Calculated properties

compound	symmetry	method	result
molybdenum boride (MoB4)	R-3m	r2SCAN+rVV10	volume 8.2 Å³/atom
rubidium copper selenide (RbCuSe)	P63/mmc	r2SCAN+rVV10	density 4.95 g/cm³; energy above competing phases 14 meV/atom; cohesive energy 3.33 eV/atom
thallium tin sulfide (Tl2SnS3)	Pnma	r2SCAN+rVV10	magnetic moment 0.00 μB/atom
CsB2PO6	Pna21	DFT (r2SCAN)	formation energy -2.53 eV/atom